Computed values

With rev-vdW-DF2, we obtain for SF6 on unpassivated, bare Rh(111) (undissociated, 1.01 molecules/nm²) (remark: the same calculation in r2SCAN+rVV10 missed its lab check; at best metastable, as a reacted form is lower in r2SCAN+rVV10) an energy of adsorption, negative when adsorption is favorable of -0.20 eV.